Calculated properties

* amorphous In-Ga-Zn oxide (In:Ga:Zn = 2:3:1), O atom (of a hydroxyl; neighbours In at 2.18 Å (which has 6 O), In at 2.35 Å (6 O), In at 2.36 Å (6 O); H at 0.974 Å; 0.97 Å from the defect) at interstitial H (charge +1; as a hydroxyl; nearest metals In at 2.7 Å, In at 2.8 Å, In at 2.9 Å, In at 2.9 Å and In at 3.0 Å): HSE06 on r²SCAN geometries (remark: such values missed their lab check; a learned potential made the glass) oxygen-17 quadrupolar coupling C_Q -5.93 MHz, electric-field-gradient (EFG) asymmetry η 0.86
* InGaZnO4 (amorphous, quench rate = 3 K/ps), O atom (bonded to 1 In and 2 Ga; 3.71 Å from the defect) at interstitial H (charge -1; as a hydroxyl; nearest metals Ga at 2.4 Å, In at 2.5 Å, Zn at 2.6 Å, In at 2.6 Å and Ga at 3.5 Å): HSE06 on r²SCAN geometries (remark: such values missed their lab check; a learned potential made the glass; metals trap two of the electrons, and in HSE06 such forms are almost never as stable as charge +1; includes a lasting rearrangement of the glass) oxygen-17 quadrupolar coupling C_Q 6.12 MHz
* amorphous indium gallium zinc oxide with an atomic ratio of In:Ga:Zn = 2:1:1, O atom (bonded to 1 In and 3 Ga; 3.71 Å from the defect) at interstitial H (charge +1; as a hydroxyl; nearest metals Ga at 2.3 Å, In at 2.4 Å, Ga at 2.5 Å, Ga at 2.8 Å and In at 3.0 Å): LAK on r²SCAN geometries (remark: such values missed their lab check; a learned potential made the glass) oxygen-17 quadrupolar coupling C_Q 2.13 MHz
* amorphous indium gallium zinc oxide with an atomic ratio of In:Ga:Zn = 3:1:2, O atom (bonded to 3 In and 1 Ga at 2.10 to 2.36 Å), defect-free, quenched sample 4: LAK on r²SCAN geometries (remark: such values missed their lab check; a learned potential made the glass) oxygen-17 quadrupolar coupling C_Q -3.14 MHz
* amorphous ternary oxide containing indium and gallium in a mole ratio of 2 to 1, O atom (bonded to 4 In; 3.24 Å from the defect) at interstitial H (charge +1; as a hydroxyl; nearest metals Ga at 2.3 Å, Ga at 2.5 Å, In at 2.7 Å, In at 3.1 Å and In at 3.3 Å): HSE06 on r²SCAN geometries (remark: such values missed their lab check; a learned potential made the glass; includes a lasting rearrangement of the glass) oxygen-17 quadrupolar coupling C_Q 1.45 MHz
* amorphous ternary oxide containing indium and gallium in a mole ratio of 1 to 2, O atom (bonded to 2 In and 2 Ga at 1.89 to 2.24 Å), defect-free, quenched sample 2: LAK on r²SCAN geometries (remark: such values missed their lab check; a learned potential made the glass; the sign means little, as η is near 1) oxygen-17 quadrupolar coupling C_Q 2.41 MHz
* amorphous In-Ga-Zn oxide (In:Ga:Zn = 1:1:2), O atom (bonded to 3 In at 2.06 to 2.13 Å), defect-free, quenched sample 1: r²SCAN with semicore states (remark: such values missed their lab check; a learned potential made the glass) oxygen-17 quadrupolar coupling C_Q 4.23 MHz
* amorphous ternary oxide containing indium and gallium in a mole ratio of 3 to 1, O atom (bonded to 1 In and 2 Ga at 1.82 to 2.15 Å) (the higher in coupling of 2 such), defect-free, quenched sample 4: LAK on r²SCAN geometries (remark: such values missed their lab check; a learned potential made the glass) oxygen-17 quadrupolar coupling C_Q 5.51 MHz
* amorphous indium gallium zinc oxide with an atomic ratio of In:Ga:Zn = 2:2:1, O atom (bonded to 3 In and 1 Zn at 1.91 to 2.25 Å), defect-free, quenched sample 1: DFT (r2SCAN) (remark: such values missed their lab check; a learned potential made the glass) oxygen-17 quadrupolar coupling C_Q -2.76 MHz, electric-field-gradient (EFG) asymmetry η 0.59
* amorphous indium gallium zinc oxide with an atomic ratio of In:Ga:Zn = 1:3:6, O atom (bonded to 1 In and 2 Zn at 1.89 to 2.10 Å), defect-free, quenched sample 3: r²SCAN with semicore states (remark: such values missed their lab check; a learned potential made the glass) oxygen-17 quadrupolar coupling C_Q 2.44 MHz
* amorphous indium gallium zinc oxide with an atomic ratio of In:Ga:Zn = 1:2:1, O atom (bonded to 2 In and 1 Ga; 3.66 Å from the defect) at interstitial H (charge -1; as H on metal; nearest metals Zn at 1.7 Å, Ga at 1.9 Å, Zn at 2.6 Å, Ga at 2.9 Å and In at 3.0 Å): DFT (r2SCAN) (remark: such values missed their lab check; a learned potential made the glass; usually not the lowest form at this charge; includes a lasting rearrangement of the glass) oxygen-17 quadrupolar coupling C_Q 4.96 MHz, electric-field-gradient (EFG) asymmetry η 0.65
* amorphous indium gallium zinc oxide with an atomic ratio of In:Ga:Zn = 2:1:3, O atom (bonded to 1 In, 1 Ga and 2 Zn; to 2 In and 2 Zn without the defect; 2.74 Å from the defect) at an O vacancy holding one H (charge +1; as H on metal; the missing O was bonded to 1 In and 2 Zn; nearest metals Zn at 2.0 Å, Zn at 2.2 Å, In at 2.5 Å, Zn at 3.0 Å and In at 3.1 Å): DFT (r2SCAN) (remark: such values missed their lab check; a learned potential made the glass) oxygen-17 quadrupolar coupling C_Q -2.36 MHz, electric-field-gradient (EFG) asymmetry η 0.36
* amorphous indium gallium zinc oxide with an atomic ratio of In:Ga:Zn = 5:1:6, O atom (bonded to 2 In and 2 Zn; 2.85 Å from the defect) at interstitial H (charge -1; as H on metal; nearest metals In at 2.1 Å, In at 2.2 Å, In at 2.2 Å, In at 2.9 Å and Zn at 2.9 Å): DFT (r2SCAN) (remark: such values missed their lab check; a learned potential made the glass; usually not the lowest form at this charge) oxygen-17 quadrupolar coupling C_Q 1.57 MHz, electric-field-gradient (EFG) asymmetry η 0.52
* amorphous ternary oxide containing indium and zinc in a mole ratio of 1 to 1, O atom (bonded to 2 In and 2 Zn; 3.52 Å from the defect) at interstitial H (charge -1; as H on metal; nearest metals In at 2.0 Å, In at 2.0 Å, Zn at 2.8 Å, In at 2.9 Å and In at 3.8 Å): LAK on r²SCAN geometries (remark: such values missed their lab check; a learned potential made the glass; usually not the lowest form at this charge) oxygen-17 quadrupolar coupling C_Q -1.51 MHz
* amorphous indium gallium zinc oxide with an atomic ratio of In:Ga:Zn = 1:3:2, O atom (bonded to 1 Ga and 2 Zn; 2.40 Å from the defect) at interstitial H (charge -1; as H on metal; nearest metals Zn at 1.8 Å, In at 1.8 Å, Ga at 2.6 Å, Zn at 2.9 Å and Zn at 3.0 Å): HSE06 on r²SCAN geometries (remark: such values missed their lab check; a learned potential made the glass; usually not the lowest form at this charge) oxygen-17 quadrupolar coupling C_Q 2.75 MHz
* amorphous indium gallium zinc oxide with an atomic ratio of In:Ga:Zn = 1:1:4, O atom (bonded to 1 In and 3 Zn; 3.55 Å from the defect) at interstitial H (charge +1; as a hydroxyl; nearest metals Zn at 2.4 Å, Zn at 2.4 Å, Zn at 2.5 Å, Zn at 2.7 Å and Zn at 2.8 Å): DFT (r2SCAN) (remark: such values missed their lab check; a learned potential made the glass) oxygen-17 quadrupolar coupling C_Q -2.05 MHz, electric-field-gradient (EFG) asymmetry η 0.19
* amorphous indium gallium zinc oxide with an atomic ratio of In:Ga:Zn = 1:4:1, O atom (bonded to 1 In and 2 Ga; 3.59 Å from the defect) at an O vacancy (charge +2; the missing O was bonded to 3 Ga; nearest metals Ga at 1.8 Å, Ga at 2.1 Å, Ga at 2.3 Å, In at 2.8 Å and Ga at 3.3 Å): LAK on r²SCAN geometries (remark: such values missed their lab check; a learned potential made the glass; includes a lasting rearrangement of the glass) oxygen-17 quadrupolar coupling C_Q 5.06 MHz
* amorphous ternary oxide containing indium and zinc in a mole ratio of 5 to 1, O atom (bonded to 4 In; 3.42 Å from the defect) at an O vacancy (charge 0; the missing O was bonded to 3 In; nearest metals In at 1.9 Å, In at 2.5 Å, In at 2.5 Å, In at 3.1 Å and In at 3.3 Å): LAK on r²SCAN geometries (remark: such values missed their lab check; a learned potential made the glass; it may ionize in a larger cell) oxygen-17 quadrupolar coupling C_Q -2.05 MHz
* Ga2O3 with an amorphous structure, O atom (bonded to 3 Ga; 3.93 Å from the defect) at an O vacancy (charge +2; the missing O was bonded to 3 Ga; nearest metals Ga at 2.2 Å, Ga at 2.4 Å, Ga at 2.7 Å, Ga at 3.4 Å and Ga at 3.5 Å): LAK on r²SCAN geometries (remark: such values missed their lab check; a learned potential made the glass) oxygen-17 quadrupolar coupling C_Q 4.69 MHz
* amorphous indium gallium zinc oxide with an atomic ratio of In:Ga:Zn = 2:1:2, O atom (bonded to 2 In and 1 Ga; to 2 In, 1 Ga and 1 Zn without the defect; 2.76 Å from the defect) at an O vacancy (charge 0; the missing O was bonded to 3 In and 1 Ga; nearest metals Ga at 1.8 Å, In at 2.0 Å, In at 2.4 Å, In at 2.5 Å and Ga at 3.5 Å): LAK on r²SCAN geometries (remark: such values missed their lab check; a learned potential made the glass) oxygen-17 quadrupolar coupling C_Q 3.29 MHz
* amorphous In-Zn oxide (In:Zn = 1:2), O atom (bonded to 1 In and 3 Zn; 3.47 Å from the defect) at an O vacancy holding one H (charge -1; as H on metal; the missing O was bonded to 4 In; nearest metals In at 1.9 Å, In at 2.2 Å, In at 2.3 Å, In at 2.7 Å and Zn at 2.9 Å): DFT (r2SCAN) (remark: such values missed their lab check; a learned potential made the glass; it may ionize in a larger cell; metals trap two of the electrons, and in HSE06 such forms are almost never as stable as charge +1) oxygen-17 quadrupolar coupling C_Q 3.17 MHz, electric-field-gradient (EFG) asymmetry η 0.55
* amorphous Ga-Zn oxide (Ga:Zn = 5:1), O atom (bonded to 3 Ga at 1.90 to 1.98 Å), defect-free, quenched sample 2: HSE06 on r²SCAN geometries (remark: such values missed their lab check; a learned potential made the glass) oxygen-17 quadrupolar coupling C_Q 5.95 MHz
* amorphous indium gallium zinc oxide with an atomic ratio of In:Ga:Zn = 3:1:1, O atom (bonded to 2 In, 1 Ga and 1 Zn at 2.05 to 2.12 Å), defect-free, quenched sample 3: r²SCAN with semicore states (remark: such values missed their lab check; a learned potential made the glass) oxygen-17 quadrupolar coupling C_Q 1.90 MHz
* amorphous indium gallium zinc oxide with an atomic ratio of In:Ga:Zn = 5:1:3, O atom (bonded to 3 In and 1 Zn; 2.64 Å from the defect) (the higher in coupling of 2 such) at an O vacancy holding one H (charge +1; as H on metal; the missing O was bonded to 3 In and 1 Ga; nearest metals Ga at 1.8 Å, In at 2.2 Å, In at 2.3 Å, In at 2.3 Å and In at 3.4 Å): HSE06 on r²SCAN geometries (remark: such values missed their lab check; a learned potential made the glass) oxygen-17 quadrupolar coupling C_Q 4.57 MHz
* amorphous indium gallium zinc oxide with an atomic ratio of In:Ga:Zn = 10:1:1, O atom (bonded to 3 In; 3.43 Å from the defect) at an O vacancy (charge 0; the missing O was bonded to 4 In; nearest metals In at 2.0 Å, In at 2.0 Å, In at 2.5 Å, In at 3.0 Å and Zn at 3.4 Å): LAK on r²SCAN geometries (remark: such values missed their lab check; a learned potential made the glass; it may ionize in a larger cell) oxygen-17 quadrupolar coupling C_Q 5.83 MHz
* amorphous In-Ga-Zn oxide (In:Ga:Zn = 4:2:3), O atom (bonded to 3 Ga at 1.84 to 1.94 Å), defect-free, quenched sample 4: r²SCAN with semicore states (remark: such values missed their lab check; a learned potential made the glass) oxygen-17 quadrupolar coupling C_Q 4.44 MHz
* amorphous indium gallium zinc oxide with an atomic ratio of In:Ga:Zn = 4:1:1, O atom (bonded to 2 In and 1 Ga; 3.38 Å from the defect) at interstitial H (charge -1; as a hydroxyl; nearest metals Zn at 2.2 Å, In at 2.4 Å, In at 2.6 Å, Ga at 2.7 Å and Zn at 3.2 Å): DFT (r2SCAN) (remark: such values missed their lab check; a learned potential made the glass; the structure isn't a minimum in HSE06; metals trap two of the electrons, and in HSE06 such forms are almost never as stable as charge +1; includes a lasting rearrangement of the glass) oxygen-17 quadrupolar coupling C_Q 5.00 MHz, electric-field-gradient (EFG) asymmetry η 0.32